Compound, Space group, Theory, Result
orthorhombic Na2TlNbSe4, "Fmm2, no. 42", r2SCAN+rVV10, electron effective mass m* 1.10 m₀
half-Heusler TaFeSb, "F-43m, no. 216", r2SCAN, electron effective mass m* 0.38 m₀
cubic BaSrBiFeO6, "F-43m, no. 216", r2SCAN+U, average Bader volume of Ba 21.3 Å^3; average Bader volume of Sr 17.1 Å^3; average Bader volume of Bi 11.9 Å^3; average Bader volume of Fe 7.3 Å^3; average Bader volume of O 13.3 Å^3
CsRbWS4, P21/m, r2SCAN+rVV10, Cs 5p electron count per atom (filled states) 6.0; mean energy of the filled cesium 5p states measured from the valence band edge -7.26 eV; Rb 4p electron count per atom (filled states) 6.0; mean energy of the filled rubidium 4p states measured from the valence band edge -9.75 eV; W 5d electron count per atom (filled states) 4.6; S 3p electron count per atom (filled states) 4.7
trigonal NiCo2Te6, "P-31m, no. 162", r2SCAN+rVV10, elastic constant C11 128 GPa; elastic constant C12 57.1 GPa; elastic constant C13 31.0 GPa; elastic constant C33 48.0 GPa; elastic constant C44 17.0 GPa; elastic constant C15 9.4 GPa
orthorhombic Ag2(NO3)Cl, "Pnma, no. 62", r2SCAN, shortest N–O distance 1.25 angstrom; shortest Ag–Cl distance 2.60 angstrom; shortest Ag–O distance 2.61 angstrom
tetragonal NiCrAsO6, "P4_2nm, no. 102", r2SCAN+U, unscreened plasma frequency 0.54 eV; rms Fermi velocity ⟨v_F²⟩^(1/2) 1.05 ×10⁵ m/s; λ × ρ0 203 ×10⁻¹⁶ Ω m²; minimum plasma frequency 0.32 eV; maximum Drude plasma frequency 0.62 eV; ρλ product along the best axis 159 ×10⁻¹⁶ Ω m²
rhombohedral Pd3Ag2, "R-3m, no. 166", r2SCAN, shear modulus 48.6 GPa; E 131 GPa; lateral contraction ratio ν 0.35; theoretical density 11.3 g cm⁻³; modulus of hydrostatic compression 148 GPa; universal anisotropy index A^U 1.3
cubic TaW7, "Im-3m, no. 229", r2SCAN, compression modulus 309 GPa
orthorhombic CuPt2RhO6, "Cmmm, no. 65", r2SCAN, net spin moment 0.2 μB per atom
monoclinic HgPu(SO4)2, "C2/m, no. 12", r2SCAN+rVV10, absolute value of the spin moment μS at the Hg site (SOC included) 0.13 Bohr magnetons; absolute value of the spin moment μS at the Pu site (SOC included) 3.60 Bohr magnetons; total spin magnetization with SOC 3.84 μB per formula unit
monoclinic La4B2CI5, "C2/m, no. 12", r2SCAN+rVV10, elastic constant C44 17.8 GPa; elastic constant C55 21.2 GPa; elastic constant C66 13.3 GPa; elastic constant C15 1.8 GPa; elastic constant C25 -9.0 GPa; elastic constant C35 1.1 GPa
HfZr2Mn8Al, P3m1, r2SCAN, DOS(EF) (with SOC) 0.65 per eV per atom; cohesive energy including spin-orbit coupling 4.04 eV per atom
hexagonal TiCrNi6, "P-6m2, no. 187", r2SCAN, Ti 3d electron count per atom (filled states) 3.0; mean energy of the filled titanium 3d states measured from the Fermi level -2.78 eV; Cr 3d electron count per atom (filled states) 5.1; mean energy of the filled chromium 3d states measured from the Fermi level -2.44 eV; Ni 3d electron count per atom (filled states) 8.8; mean energy of the filled nickel 3d states measured from the Fermi level -2.15 eV
tetragonal LaRh4In6, "I-42m, no. 121", r2SCAN, lanthanum 5d density of states at the Fermi energy per eV per lanthanum atom 0.50; lanthanum 4f density of states at the Fermi energy per eV per lanthanum atom 0.12; rhodium 4d density of states at the Fermi energy per eV per rhodium atom 0.42; indium 5s density of states at the Fermi energy per eV per indium atom 0.044; indium 5p density of states at the Fermi energy per eV per indium atom 0.48
MnAu8In2, Immm, r2SCAN, Mn 3d electron count per atom (filled states) 5.4; mean energy of the filled manganese 3d states measured from the Fermi level -3.62 eV; Au 5d electron count per atom (filled states) 9.7; mean energy of the filled gold 5d states measured from the Fermi level -4.73 eV; In 5s electron count per atom (filled states) 1.4; mean energy of the filled indium 5s states measured from the Fermi level -5.80 eV